Calculated properties

Bi2CuRuO6 (P21/c) | r2SCAN+U | net spin moment 0.0 Bohr magnetons per atom
BaIrIn₃ (I4mm, tetragonal) | r²SCAN | average Bader volume of Ba 27.5 Å3 | average Bader volume of Ir 29.3 Å3 | average Bader volume of In 25.9 Å3
FeCo₅Pt₆ (Immm, orthorhombic) | r²SCAN | volume 13 Å^3/atom
CeCo5P3 (Pnma) | r²SCAN | largest magnetic moment from the spin density integrated over an atomic sphere 1.54 Bohr magnetons | stabilization energy of the best altermagnetic state over the best competing magnetic state -18 meV per magnetic atom
LiSeF5 (Cc) | r²SCAN | average Bader volume of Li 3.1 Å3 | average Bader volume of Se 12.5 Å3 | average Bader volume of F 16.2 Å3
TiCo₆Zn₅ (P2/m, monoclinic) | r²SCAN | net spin moment 0.0 Bohr magnetons per atom
SrGeO₃ (C2/c, monoclinic) | r²SCAN | me* (13° from [001]) 0.38 m0 | effective electron mass in the b direction 0.46 m0 | effective mass of electrons at an angle of 13° to the normal of the (100) plane 0.47 m0
CaZrTi₂O₇ (P1̄, triclinic) | HSE | theoretical VBM–CBM gap 4.6 eV
Ag₃BrF₃ (C2/m, monoclinic) | r²SCAN | volume 18 Å^3/atom
UPdSb (P6₃/mmc, hexagonal) | r²SCAN | site-projected magnetic moment of U 2.72 Bohr magnetons | site-projected magnetic moment of Sb -0.05 Bohr magnetons
C5H5F3N2O3 (P21/c) | r2SCAN+rVV10 | DOS effective mass md* of the conduction band 6.0 m0 | effective density of states in the conduction band at room temperature 3.7e+20 cm^-3 | energy difference between the first and second conduction bands 0.00 eV | hole effective mass 7.2 m0 | density of states effective mass of holes 6.9 m0 | Nv at room temperature 4.5e+20 cm^-3
NaRaBO3 (C2/m) | r²SCAN | DOS effective mass md* of the conduction band 0.45 m0 | effective density of states in the conduction band at room temperature 7.7e+18 cm^-3 | energy difference between the first and second conduction bands 1.99 eV | hole effective mass 8.2 m0 | density of states effective mass of holes 13 m0 | Nv at room temperature 1.2e+21 cm^-3